DFT results

compound	symmetry	case	functional	remark	electron effective mass m* [mₑ]	experiment
Ba3SnS5	I4/mcm	-	revPBE	-	0.71	-
ordered Cd0.5Zn0.5Se0.5Te0.5	Pm	(001)-plane biaxial strain: -1%	PBEsol+D3	-	0.07	-
AuAgO8Br2	R3m	at 3 GPa	LDA	-	0.33	-
γ-TaNO	-	uniaxial strain ε = -1.6% along [100]	PBEsol	-	1.20	-
ordered LiTa0.5Nb0.5O3	C2	uniaxial strain ε = +2% along [001]	PBEsol	doubtful	2.78	-
ordered Ga0.5Al0.5P	Cm	-	PBEsol	doubtful	0.34	-
Cd4Zn2S3Se3	P3m1	-	PBEsol+U	-	0.10	-
HfSiO4	P21	-	PBE	-	0.66	-
TlLuO2	R-3m	-	PBEsol	-	0.61	-
CaTiO3 (calcium titanium oxide)	P4mm	lattice parameters set to PbTiO3 values	GLLB-SC	doubtful	0.89	-
ordered ZnSi0.75Ge0.25N2	P1	-	PBEsol	-	0.30	-
In2GaAlP4	Cm	on the lattice of In2GaAlAs4	r²SCAN	-	0.09	-
AlBiO4	P3221	on the lattice of AlSbO4	PBEsol	-	0.44	-
Ba2S3	I41md	uniaxial strain ε = +3% along [001]	GLLB-SC	doubtful	0.68	-
KBr (potassium bromide)	Fm-3m	lattice parameters set to KCl values	r²SCAN	-	0.36	unstrained KBr (Fm-3m): electron mass 0.7 m_e (polaron, cyclotron resonance)
ordered AlSe0.5S0.5	P-6m2	-	LDA	-	0.48	-
cubic perovskite KNiF3	Pm-3m	+1.2% uniaxial strain along [110]	PBE+U	doubtful	2.30	-
ordered Ba0.5Sr0.5ZrO3	Fm-3m	-	LDA	-	0.48	-
SeBr4 (selenium tetrabromide)	P212121	-	LDA	-	0.40	-
ZrSi3O8	R3m	on the lattice of GeSi3O8	vdW-DF-C09	-	0.71	-
IF3 (iodine trifluoride)	Cmc21	-	revTPSS	-	2.79	-
Tl2InSbS4	P-42c	-	r²SCAN	doubtful	0.45	-
SnHfO4	P-421m	-	LAK	-	0.42	-
HfGeSi2O8	Immm	lattice parameters set to HfSnSi2O8 values	r²SCAN	-	0.34	-